First-principles data

Task: estimate the r2SCAN meta-GGA result for an O atom (bonded to 1 Ga and 2 Zn; 3.34 Å from the defect) at an O vacancy holding two H (charge 0; as two H on metals; the missing O was bonded to 1 Ga and 2 Zn; nearest metals Zn at 1.7 Å, Ga at 2.2 Å, Zn at 2.6 Å, Zn at 3.3 Å and Ga at 3.7 Å) in InGaZnO4 (amorphous, low density, 5.53 g/cm³) (remark: such values missed their lab check; a learned potential made the glass; includes a lasting rearrangement of the glass).
Answer: nuclear quadrupole coupling constant C_Q of ¹⁷O 5.59 MHz and quadrupolar asymmetry parameter ηQ 0.43